Relaxed structures from a DFT study of the step MoCl4* → MoCl3* + Cl* (earlier: MoCl5 dissociates at its bond to Cl) on bare Ru(0001)

They can include metastable forms, forms that only their symmetry keeps from distorting, and reference structures, such as a clean host or a free molecule. Many lattices were held, and may come from another functional. Learned potentials proposed many of the starting structures, and made any amorphous part.

A slab (5 Cl, 1 Mo and 64 Ru atoms, net moment 0.9 μB), relaxed in r2SCAN+rVV10 with the first 32 atoms held:
70
Lattice="10.788 0 0 -5.394 9.3427 0 0 0 19" pbc="T T F"
Ru 0 1.557 4.75
Ru 2.697 1.557 4.75
Ru 5.394 1.557 4.75
Ru 8.091 1.557 4.75
Ru -1.348 3.893 4.75
Ru 1.349 3.893 4.75
Ru 4.046 3.893 4.75
Ru 6.743 3.893 4.75
Ru -2.697 6.229 4.75
Ru 0 6.229 4.75
Ru 2.697 6.229 4.75
Ru 5.394 6.229 4.75
Ru -4.045 8.564 4.75
Ru -1.348 8.564 4.75
Ru 1.349 8.564 4.75
Ru 4.046 8.564 4.75
Ru 1.349 0.779 6.876
Ru 4.045 0.779 6.876
Ru 6.743 0.779 6.876
Ru 9.44 0.779 6.876
Ru 0 3.114 6.876
Ru 2.697 3.114 6.876
Ru 5.394 3.114 6.876
Ru 8.091 3.114 6.876
Ru -1.348 5.45 6.876
Ru 1.349 5.45 6.876
Ru 4.046 5.45 6.876
Ru 6.743 5.45 6.876
Ru -2.697 7.786 6.876
Ru 0 7.786 6.876
Ru 2.697 7.786 6.876
Ru 5.394 7.786 6.876
Ru 0.013 1.547 9.011
Ru 2.698 1.537 9.015
Ru 5.389 1.555 8.973
Ru 8.106 1.56 8.97
Ru -1.339 3.889 9.008
Ru 1.349 3.878 9.013
Ru 4.054 3.885 8.999
Ru 6.749 3.886 8.999
Ru -2.686 6.225 9.009
Ru -0.005 6.221 9.013
Ru 2.71 6.225 9.002
Ru 5.402 6.236 9.008
Ru 1.352 8.55 8.961
Ru -4.044 8.563 9.006
Ru -1.332 8.56 9.024
Ru 4.044 8.559 9.023
Ru 1.343 0.753 11.042
Ru -0.011 3.099 11.038
Ru 2.681 3.112 11.045
Ru -1.359 5.446 11.036
Ru 1.347 5.4 11.04
Ru 4.044 5.442 11.044
Ru 6.759 5.493 11.036
Ru -2.718 7.77 11.049
Ru 5.423 7.787 11.05
Ru 4.021 0.764 11.099
Ru 6.748 0.782 11.059
Ru 9.458 0.78 11.103
Ru 5.432 3.152 11.057
Ru 8.089 3.168 11.07
Ru 0.003 7.753 11.07
Ru 2.685 7.774 11.059
Cl 2.74 4.59 13.002
Mo 6.691 0.785 13.26
Cl 6.68 3.249 13.313
Cl 1.305 7.683 13.314
Cl 4.281 0.801 13.587
Cl 9.101 0.797 13.596

A slab (5 Cl, 1 Mo and 64 Ru atoms, net moment 0.9 μB), relaxed in rev-vdW-DF2 with the first 32 atoms held:
70
Lattice="10.788 0 0 -5.394 9.3427 0 0 0 19" pbc="T T F"
Ru 0 1.557 4.75
Ru 2.697 1.557 4.75
Ru 5.394 1.557 4.75
Ru 8.091 1.557 4.75
Ru -1.348 3.893 4.75
Ru 1.349 3.893 4.75
Ru 4.046 3.893 4.75
Ru 6.743 3.893 4.75
Ru -2.697 6.229 4.75
Ru 0 6.229 4.75
Ru 2.697 6.229 4.75
Ru 5.394 6.229 4.75
Ru -4.045 8.564 4.75
Ru -1.348 8.564 4.75
Ru 1.349 8.564 4.75
Ru 4.046 8.564 4.75
Ru 1.349 0.779 6.876
Ru 4.045 0.779 6.876
Ru 6.743 0.779 6.876
Ru 9.44 0.779 6.876
Ru 0 3.114 6.876
Ru 2.697 3.114 6.876
Ru 5.394 3.114 6.876
Ru 8.091 3.114 6.876
Ru -1.348 5.45 6.876
Ru 1.349 5.45 6.876
Ru 4.046 5.45 6.876
Ru 6.743 5.45 6.876
Ru -2.697 7.786 6.876
Ru 0 7.786 6.876
Ru 2.697 7.786 6.876
Ru 5.394 7.786 6.876
Ru 0.011 1.548 9.015
Ru 2.696 1.539 9.02
Ru 5.387 1.557 8.979
Ru 8.105 1.561 8.976
Ru -1.341 3.889 9.014
Ru 1.346 3.878 9.018
Ru 4.053 3.886 9.006
Ru 6.746 3.886 9.007
Ru -2.688 6.226 9.014
Ru -0.006 6.223 9.019
Ru 2.709 6.226 9.009
Ru 5.4 6.236 9.012
Ru 1.351 8.55 8.967
Ru -4.045 8.563 9.011
Ru -1.334 8.56 9.029
Ru 4.043 8.559 9.027
Ru 1.341 0.756 11.057
Ru 4.02 0.768 11.116
Ru 6.748 0.781 11.055
Ru 9.457 0.783 11.119
Ru -0.015 3.099 11.055
Ru 2.681 3.109 11.061
Ru 5.427 3.152 11.08
Ru 8.093 3.168 11.089
Ru -1.359 5.447 11.053
Ru 1.342 5.401 11.055
Ru 4.048 5.446 11.061
Ru 6.755 5.498 11.051
Ru -2.716 7.772 11.066
Ru -0.001 7.756 11.09
Ru 2.689 7.776 11.079
Ru 5.418 7.785 11.065
Cl 2.736 4.596 13.011
Mo 6.683 0.776 13.269
Cl 6.692 3.232 13.304
Cl 1.3 7.679 13.306
Cl 4.28 0.803 13.591
Cl 9.087 0.787 13.593

A slab (5 Cl, 1 Mo and 64 Ru atoms, net moment 0.9 μB), relaxed in PBEsol with the first 32 atoms held:
70
Lattice="10.788 0 0 -5.394 9.3427 0 0 0 19" pbc="T T F"
Ru 0 1.557 4.75
Ru 2.697 1.557 4.75
Ru 5.394 1.557 4.75
Ru 8.091 1.557 4.75
Ru -1.348 3.893 4.75
Ru 1.349 3.893 4.75
Ru 4.046 3.893 4.75
Ru 6.743 3.893 4.75
Ru -2.697 6.229 4.75
Ru 0 6.229 4.75
Ru 2.697 6.229 4.75
Ru 5.394 6.229 4.75
Ru -4.045 8.564 4.75
Ru -1.348 8.564 4.75
Ru 1.349 8.564 4.75
Ru 4.046 8.564 4.75
Ru 1.349 0.779 6.876
Ru 4.045 0.779 6.876
Ru 6.743 0.779 6.876
Ru 9.44 0.779 6.876
Ru 0 3.114 6.876
Ru 2.697 3.114 6.876
Ru 5.394 3.114 6.876
Ru 8.091 3.114 6.876
Ru -1.348 5.45 6.876
Ru 1.349 5.45 6.876
Ru 4.046 5.45 6.876
Ru 6.743 5.45 6.876
Ru -2.697 7.786 6.876
Ru 0 7.786 6.876
Ru 2.697 7.786 6.876
Ru 5.394 7.786 6.876
Ru 8.111 1.563 8.948
Ru 1.352 8.545 8.943
Ru 0.012 1.548 8.99
Ru 2.698 1.538 8.996
Ru 5.383 1.559 8.953
Ru -1.34 3.89 8.988
Ru 1.347 3.877 8.99
Ru 4.055 3.884 8.981
Ru 6.747 3.887 8.983
Ru -2.686 6.225 8.988
Ru -0.006 6.223 8.993
Ru 2.709 6.226 8.983
Ru 5.401 6.235 8.987
Ru -4.044 8.565 8.986
Ru -1.334 8.56 9.003
Ru 4.045 8.558 9.002
Ru 1.342 0.752 11.008
Ru 6.751 0.783 10.981
Ru -0.015 3.099 11.004
Ru 2.68 3.114 11.013
Ru 5.433 3.154 11.036
Ru 8.089 3.171 11.043
Ru -1.36 5.448 11.002
Ru 1.347 5.398 11.006
Ru 4.043 5.442 11.012
Ru 6.758 5.5 11.001
Ru -2.72 7.771 11.014
Ru 0.003 7.754 11.044
Ru 2.685 7.776 11.033
Ru 5.423 7.786 11.014
Ru 4.021 0.766 11.073
Ru 9.457 0.782 11.073
Cl 2.722 4.612 12.913
Mo 6.685 0.761 13.183
Cl 6.711 3.196 13.191
Cl 1.309 7.685 13.193
Cl 4.309 0.796 13.506
Cl 9.064 0.777 13.502

A slab (5 Cl, 1 Mo and 64 Ru atoms), relaxed in r2SCAN+rVV10 with the first 32 atoms held:
70
Lattice="10.788 0 0 -5.394 9.3427 0 0 0 19" pbc="T T F"
Ru 0 1.557 4.75
Ru 2.697 1.557 4.75
Ru 5.394 1.557 4.75
Ru 8.091 1.557 4.75
Ru -1.348 3.893 4.75
Ru 1.349 3.893 4.75
Ru 4.046 3.893 4.75
Ru 6.743 3.893 4.75
Ru -2.697 6.229 4.75
Ru 0 6.229 4.75
Ru 2.697 6.229 4.75
Ru 5.394 6.229 4.75
Ru -4.045 8.564 4.75
Ru -1.348 8.564 4.75
Ru 1.349 8.564 4.75
Ru 4.046 8.564 4.75
Ru 1.349 0.779 6.876
Ru 4.045 0.779 6.876
Ru 6.743 0.779 6.876
Ru 9.44 0.779 6.876
Ru 0 3.114 6.876
Ru 2.697 3.114 6.876
Ru 5.394 3.114 6.876
Ru 8.091 3.114 6.876
Ru -1.348 5.45 6.876
Ru 1.349 5.45 6.876
Ru 4.046 5.45 6.876
Ru 6.743 5.45 6.876
Ru -2.697 7.786 6.876
Ru 0 7.786 6.876
Ru 2.697 7.786 6.876
Ru 5.394 7.786 6.876
Ru 0.02 1.564 8.935
Ru 2.7 1.534 9.006
Ru 8.093 1.543 9.002
Ru 5.387 1.559 8.955
Ru -1.346 3.884 9.013
Ru 1.346 3.89 9
Ru 4.057 3.892 8.997
Ru 6.752 3.892 9.031
Ru -2.693 6.217 9.01
Ru -0.001 6.225 9.017
Ru 2.71 6.223 8.986
Ru 5.41 6.229 9.029
Ru 4.051 8.549 8.973
Ru -4.05 8.557 9.01
Ru -1.348 8.55 9.023
Ru 1.357 8.574 9.015
Ru 1.339 0.777 11.031
Ru 4.038 0.764 11.044
Ru -0.007 3.086 11.024
Ru 2.666 3.114 11.031
Ru 5.394 3.113 11.04
Ru 1.351 5.411 11.03
Ru 4.045 5.416 11.045
Ru -1.367 5.454 11.047
Ru -2.712 7.764 11.047
Ru 9.527 0.772 11.075
Ru 8.114 3.166 11.125
Ru 6.768 5.45 11.055
Ru -0.017 7.766 11.078
Ru 2.625 7.783 11.091
Ru 5.405 7.79 11.117
Ru 6.676 0.758 11.155
Mo 8.504 0.497 13.01
Cl 5.222 1.612 12.998
Cl 2.713 4.583 12.996
Cl 1.596 7.809 13.331
Cl 4.857 8.184 13.554
Cl 8.331 2.75 13.675

A slab (5 Cl, 1 Mo and 64 Ru atoms), relaxed in rev-vdW-DF2 with the first 32 atoms held:
70
Lattice="10.788 0 0 -5.394 9.3427 0 0 0 19" pbc="T T F"
Ru 0 1.557 4.75
Ru 2.697 1.557 4.75
Ru 5.394 1.557 4.75
Ru 8.091 1.557 4.75
Ru -1.348 3.893 4.75
Ru 1.349 3.893 4.75
Ru 4.046 3.893 4.75
Ru 6.743 3.893 4.75
Ru -2.697 6.229 4.75
Ru 0 6.229 4.75
Ru 2.697 6.229 4.75
Ru 5.394 6.229 4.75
Ru -4.045 8.564 4.75
Ru -1.348 8.564 4.75
Ru 1.349 8.564 4.75
Ru 4.046 8.564 4.75
Ru 1.349 0.779 6.876
Ru 4.045 0.779 6.876
Ru 6.743 0.779 6.876
Ru 9.44 0.779 6.876
Ru 0 3.114 6.876
Ru 2.697 3.114 6.876
Ru 5.394 3.114 6.876
Ru 8.091 3.114 6.876
Ru -1.348 5.45 6.876
Ru 1.349 5.45 6.876
Ru 4.046 5.45 6.876
Ru 6.743 5.45 6.876
Ru -2.697 7.786 6.876
Ru 0 7.786 6.876
Ru 2.697 7.786 6.876
Ru 5.394 7.786 6.876
Ru 0.018 1.563 8.943
Ru 2.697 1.535 9.01
Ru 8.092 1.543 9.009
Ru 5.386 1.561 8.96
Ru -1.345 3.885 9.017
Ru 1.344 3.89 9.007
Ru 4.055 3.892 9.004
Ru 6.75 3.892 9.034
Ru -2.693 6.218 9.014
Ru -0.002 6.226 9.022
Ru 2.708 6.224 8.99
Ru 5.408 6.229 9.032
Ru -4.049 8.558 9.015
Ru -1.349 8.551 9.028
Ru 1.358 8.573 9.021
Ru 4.049 8.552 8.981
Ru 1.34 0.777 11.047
Ru -0.008 3.087 11.041
Ru 2.665 3.109 11.047
Ru 1.347 5.41 11.046
Ru 4.032 0.763 11.058
Ru 9.523 0.773 11.094
Ru 5.395 3.116 11.056
Ru 8.114 3.158 11.137
Ru 4.05 5.418 11.06
Ru -1.366 5.453 11.063
Ru 6.766 5.45 11.07
Ru -2.712 7.766 11.064
Ru -0.014 7.765 11.097
Ru 2.633 7.792 11.109
Ru 5.404 7.785 11.128
Ru 6.685 0.761 11.161
Mo 8.496 0.458 13.043
Cl 5.216 1.612 13.002
Cl 2.715 4.585 13.005
Cl 1.5 7.781 13.303
Cl 4.804 8.109 13.555
Cl 8.287 2.73 13.666

A slab (5 Cl, 1 Mo and 64 Ru atoms), relaxed in PBEsol with the first 32 atoms held:
70
Lattice="10.788 0 0 -5.394 9.3427 0 0 0 19" pbc="T T F"
Ru 0 1.557 4.75
Ru 2.697 1.557 4.75
Ru 5.394 1.557 4.75
Ru 8.091 1.557 4.75
Ru -1.348 3.893 4.75
Ru 1.349 3.893 4.75
Ru 4.046 3.893 4.75
Ru 6.743 3.893 4.75
Ru -2.697 6.229 4.75
Ru 0 6.229 4.75
Ru 2.697 6.229 4.75
Ru 5.394 6.229 4.75
Ru -4.045 8.564 4.75
Ru -1.348 8.564 4.75
Ru 1.349 8.564 4.75
Ru 4.046 8.564 4.75
Ru 1.349 0.779 6.876
Ru 4.045 0.779 6.876
Ru 6.743 0.779 6.876
Ru 9.44 0.779 6.876
Ru 0 3.114 6.876
Ru 2.697 3.114 6.876
Ru 5.394 3.114 6.876
Ru 8.091 3.114 6.876
Ru -1.348 5.45 6.876
Ru 1.349 5.45 6.876
Ru 4.046 5.45 6.876
Ru 6.743 5.45 6.876
Ru -2.697 7.786 6.876
Ru 0 7.786 6.876
Ru 2.697 7.786 6.876
Ru 5.394 7.786 6.876
Ru 0.021 1.565 8.919
Ru 5.385 1.561 8.936
Ru 2.698 1.534 8.983
Ru 8.094 1.542 8.984
Ru -1.345 3.885 8.993
Ru 1.345 3.89 8.978
Ru 4.057 3.892 8.976
Ru 6.752 3.892 9.009
Ru -2.693 6.218 8.99
Ru -0.003 6.225 8.997
Ru 2.71 6.224 8.965
Ru 5.409 6.229 9.008
Ru -4.049 8.558 8.99
Ru -1.348 8.551 9.002
Ru 1.355 8.572 8.993
Ru 4.051 8.551 8.954
Ru 1.339 0.778 10.997
Ru 4.032 0.764 11.009
Ru 9.534 0.771 11.039
Ru -0.006 3.084 10.99
Ru 2.664 3.114 10.997
Ru 5.393 3.114 11.007
Ru 1.354 5.409 10.996
Ru 4.045 5.414 11.01
Ru -1.372 5.452 11.013
Ru 6.772 5.451 11.021
Ru -2.713 7.763 11.012
Ru 6.673 0.756 11.107
Ru 8.115 3.16 11.093
Ru -0.01 7.765 11.052
Ru 2.627 7.795 11.06
Ru 5.403 7.787 11.081
Cl 5.232 1.609 12.901
Cl 2.705 4.598 12.908
Mo 8.48 0.458 12.958
Cl 1.484 7.784 13.193
Cl 4.77 8.119 13.456
Cl 8.258 2.714 13.564
